Simulation summary

TASK gives a neutral Ru vacancy (14-fold site) in Ru6GeSi5 in Pmmm (24-atom cell) a near-Fermi-level density of states (DOS, window half-width ≈ 0.4 eV) of 0.246 states/eV per atom.

Stillinger-Weber (force field) gives Cd4Zn2SeS3Te2 in Cm a G_VRH of 30.64 GPa, a VRH-averaged elastic modulus E of 79.39 GPa, a frequency of the highest optical mode at Γ in the computed cell of 403.0 cm^-1, an E_mix (ref. Cd2ZnS2Te and Cd2ZnSe2Te, both P3m1) of 3.098 meV/atom, a Poisson's ratio (Voigt–Reuss–Hill average) of 0.295 and a longitudinal wave speed cL in a polycrystal of 4.442 km/s.

PBEsol gives neutral interstitial O in Ba8IrO2 in P-1, triclinic (cell size N_atoms = 33) (remark: doubtful: the average over energy may be far from the value at the Fermi level itself, and can even change the other way) a near-Fermi-level density of states (DOS, window half-width ≈ 0.4 eV) of 0.843 states/eV per atom.

PBEsol predicts that CoAu8 in I4/mmm, tetragonal (remark: not the ground state) has a lowest optical phonon frequency at Γ (imaginary shown as negative) of 57.48 cm^-1.

r2SCAN predicts that a neutral Cu antisite on the La site in BaLa4FeCu4O13 in P4/m, tetragonal (cell size N_atoms = 46) (remark: doubtful) has a near-Fermi-level density of states (DOS, window half-width ≈ 0.4 eV) of 0.167 states/eV per atom, a spin polarisation near the Fermi level of 3.60 %, a M_tot per cell of 8.508 Bohr magnetons and a maximum spin magnetic moment on a single atom of 3.770 Bohr magnetons.

r2SCAN predicts that a neutral Y vacancy in YAu2Al2 in I4/mmm (25-atom cell) has a near-Fermi-level density of states (DOS, window half-width ≈ 0.4 eV) of 0.463 states/eV per atom.

r2SCAN predicts that a neutral Mo vacancy (site 3 of 3) in Ta6Mo5Co in Immm (24-atom cell, from the pure elements) has a formation energy E_f of 2.93 eV.

r2SCAN gives AgAl4 in I4/m, tetragonal a near-Fermi-level density of states (DOS, window half-width ≈ 0.4 eV) of 0.349 states/eV per atom.

r2SCAN gives a (11-20) slab of TiNbC in R3m, rhombohedral (d_slab = 7.7 Å) a near-Fermi-level density of states (DOS, window half-width ≈ 0.2 eV) of 0.818 states/eV per atom.

HSE06 gives Se on the P site in ordered In0.25Ga0.75P0.25As0.75 in P3m1, trigonal (1 of 4 replaced) a calculated widest band gap in the vicinity of the Fermi level of 0.510 eV and a calculated E_gap (HOMO-LUMO) of 0.000 eV.

PBEsol predicts that a (001) slab of La4Zn2O in I4/mmm, tetragonal (d_slab = 21.8 Å) has a near-Fermi-level density of states (DOS, window half-width ≈ 0.2 eV) of 0.832 states/eV per atom.

r²SCAN+rVV10 predicts that La on the W site in δ-tungsten carbide (1 of 18 replaced) (remark: doubtful: the average over energy may be far from the value at the Fermi level itself, and can even change the other way) has a near-Fermi-level density of states (DOS, window half-width ≈ 0.4 eV) of 0.284 states/eV per atom.

PBEsol+D3(BJ) gives I on the Te site in SnSTe in I41md, tetragonal (1 of 8 replaced) a near-Fermi-level density of states (DOS, window half-width ≈ 0.4 eV) of 0.329 states/eV per atom.

HISS predicts that a (100) slab of LaPdSn2 in Cmcm, orthorhombic (d_slab = 4.5 Å) has a calculated band gap of 0.00 eV.

r2SCAN predicts that a (001) slab of NiBi2O6 in P42/mnm, tetragonal (d_slab = 19.5 Å) has a magnetic moment per atom of 0.12 μB/atom.

r²SCAN+SOC gives V substituting for Mo (site 1 of 4) in TaMo3 in P4/mmm (1 in 24) (remark: doubtful: it includes the strain energy of another functional's geometry) a substitutional energy of 0.32 eV.

r2SCAN predicts that a (110) slab of Au4Al3 in I4/mmm, tetragonal (d_slab = 9.8 Å) has an avg. NN distance rNN of 2.606 angstrom, a film thickness measured between the outermost atomic centers of 7.652 angstrom and a minimum nearest-neighbour distance of 2.556 angstrom.

r2SCAN predicts that Au on the Pd site (12-fold site) in LaPd8Cu4 in C2/m, monoclinic (1 of 16 replaced) has a near-Fermi-level density of states (DOS, window half-width ≈ 0.4 eV) of 0.559 states/eV per atom.

r2SCAN predicts that Hf on the La site (16-fold site) in La3Ir7Pt2 in C2/m, monoclinic (1 of 9 replaced) has an a of 9.300 angstrom, a b-axis length of 5.368 angstrom, a lattice parameter c of 9.378 angstrom, an average bond length at the dopant site (16 nearest neighbors) of 3.188 angstrom and a per-atom volume change ΔV/V0 of -1.060 %.

PET-OMat-S (machine-learned potential) predicts that a (11-20) slab of NbAu2 in P6/mmm, hexagonal (d_slab = 11.6 Å) has an E_surf of 1.62 J/m2.

PET-MAD-S 1.6+D3(BJ) (machine-learned potential) gives a (110) slab of Fr2ScAgCl6 in Fm-3m, cubic (d_slab = 11.0 Å) an E_surf of 0.35 J/m2.

HISS gives a neutral Te-on-Sc antisite (site 2 of 2) in Sc3Te4 in Cmmm (28-atom cell) a near-Fermi-level density of states (DOS, window half-width ≈ 0.4 eV) of 0.182 states/eV per atom.

LDA predicts that a neutral Al-on-Mg antisite (site 3 of 3) in Mg3Al2GeO8 in Cm (28-atom cell, from the pure elements) (remark: doubtful: it includes the strain energy of another functional's geometry) has a formation energy E_f of 0.60 eV.

MS1 predicts that Ir10CoNi in Cm, monoclinic has a magnetic moment per atom of 0.23 μB/atom.

r2SCAN gives Pd on the Si site in C54 titanium disilicide (1 of 24 replaced) a near-Fermi-level density of states (DOS, window half-width ≈ 0.4 eV) of 0.425 states/eV per atom.

rev-vdW-DF2 gives a neutral Ga antisite on the Si site in Pt2GaSi in P21/m, monoclinic (cell size N_atoms = 32) a near-Fermi-level density of states (DOS, window half-width ≈ 0.4 eV) of 0.246 states/eV per atom.

BEEF-vdW predicts that a neutral Ga vacancy (12-fold site) in LaCu4Ga6 in P-6m2 (33-atom cell, from the pure elements) (remark: doubtful: it includes the strain energy of another functional's geometry) has a formation energy E_f of 0.49 eV.

r2SCAN gives a neutral Na vacancy in NaAcTe2 in R-3m (28-atom cell) a mean outward relaxation of the nearest neighbours around the defect of 0.064 angstrom and a greatest distance moved by any host atom of 0.076 angstrom.

PBEsol gives a (110) slab of Hf2VZn in P4/mmm, tetragonal (d_slab = 16.2 Å) (remark: doubtful) a near-Fermi-level density of states (DOS, window half-width ≈ 0.2 eV) of 1.214 states/eV per atom, a spin polarisation near the Fermi level of 10.34 % and a maximum spin magnetic moment on a single atom of 1.350 Bohr magnetons.

HSE06 predicts that the (100) surface of CaAlSi in I41md (12.6 Å film) has a near-Fermi-level density of states (DOS, window half-width ≈ 0.2 eV) of 0.292 states/eV per atom.

GW (G0W0@r²SCAN) gives a neutral missing O atom (site 2 of 8) in Cd3Ga2HfO8 in Cm, monoclinic (cell size N_atoms = 28) a calculated E_gap (HOMO-LUMO) of 1.177 eV.

HSEsol predicts that a (010) slab of ordered Mg0.25Cd0.75S0.25Se0.75 in Cm, monoclinic (d_slab = 6.4 Å) has a calculated band gap of 2.87 eV.